Simulation summary

* Li3Ta2NbO9 (Cmmm): AM05 computed minimum direct energy gap 2.360 eV
* rhombohedral BTO (No. 160), +3% biaxial strain in the (10-10) plane: vdW-DF-C09 computed minimum direct energy gap 2.884 eV; vs lab value: unstrained BaTiO3 (tetragonal, P4mm): smallest direct gap = 3.05 eV (single crystal, 298 K, from k^2 extrapolation, optical absorption edge)